Calculated properties

orthorhombic Sc2S3 in No. 70, temp. 600 K; r2SCAN; force from third-order IFCs as % of that from second-order IFCs at classical thermal displacements: 24; percent of heat-carrying phonon scattering due to four-phonon processes: 7; off-diagonal contribution to lattice thermal conductivity in percent: 17
CaB6O10 in P21/c, at 300 K; r2SCAN; force from third-order IFCs as % of that from second-order IFCs at classical thermal displacements: 12; percent of heat-carrying phonon scattering due to four-phonon processes: 17; off-diagonal contribution to lattice thermal conductivity in percent: 30
orthorhombic NpAgKS3 in No. 63, temp. 300 K; r2SCAN; force from third-order IFCs as % of that from second-order IFCs at classical thermal displacements: 22; percent of heat-carrying phonon scattering due to four-phonon processes: 21; off-diagonal contribution to lattice thermal conductivity in percent: 6
tetragonal Ag2BaO4 in No. 88, temp. 600 K; r2SCAN; force from third-order IFCs as % of that from second-order IFCs at classical thermal displacements: 23; percent of heat-carrying phonon scattering due to four-phonon processes: 9; off-diagonal contribution to lattice thermal conductivity in percent: 8
orthorhombic FeB2 in No. 62, temp. 600 K; r2SCAN; force from third-order IFCs as % of that from second-order IFCs at classical thermal displacements: 18; percent of heat-carrying phonon scattering due to four-phonon processes: 5; off-diagonal contribution to lattice thermal conductivity in percent: 2
double perovskite OsYSr2O6, temp. 300 K; r2SCAN; force from third-order IFCs as % of that from second-order IFCs at classical thermal displacements: 15; percent of heat-carrying phonon scattering due to four-phonon processes: 10; off-diagonal contribution to lattice thermal conductivity in percent: 10
trigonal ordered LiNbSe0.5S1.5 in No. 156, temp. 300 K; r2SCAN; force from third-order IFCs as % of that from second-order IFCs at classical thermal displacements: 14; percent of heat-carrying phonon scattering due to four-phonon processes: 6; off-diagonal contribution to lattice thermal conductivity in percent: 2
trigonal CoYTeO6 in No. 163, temp. 300 K; r2SCAN+U; force from third-order IFCs as % of that from second-order IFCs at classical thermal displacements: 12; percent of heat-carrying phonon scattering due to four-phonon processes: 3; off-diagonal contribution to lattice thermal conductivity in percent: 2
triclinic SnHf3Sr4O12 in No. 2, temp. 300 K; r2SCAN; force from third-order IFCs as % of that from second-order IFCs at classical thermal displacements: 14; percent of heat-carrying phonon scattering due to four-phonon processes: 10; off-diagonal contribution to lattice thermal conductivity in percent: 14
orthorhombic ordered Mg0.5Cd0.5Se in No. 26, temp. 300 K; r2SCAN+rVV10; force from third-order IFCs as % of that from second-order IFCs at classical thermal displacements: 23; percent of heat-carrying phonon scattering due to four-phonon processes: 22; off-diagonal contribution to lattice thermal conductivity in percent: 1
monoclinic YKSiS4 in No. 4, temp. 300 K; r2SCAN; force from third-order IFCs as % of that from second-order IFCs at classical thermal displacements: 17; percent of heat-carrying phonon scattering due to four-phonon processes: 11; off-diagonal contribution to lattice thermal conductivity in percent: 13
Sr3MgPdO6 in R-3c, at 600 K; r2SCAN; force from third-order IFCs as % of that from second-order IFCs at classical thermal displacements: 20; percent of heat-carrying phonon scattering due to four-phonon processes: 10; off-diagonal contribution to lattice thermal conductivity in percent: 20